First-principles data

Ni2C (I4/mcm) | r2SCAN meta-GGA | volume 9 Å³ per atom
Cu5In (P-6m2) | optPBE-vdW | formation energy 0.2 eV per atom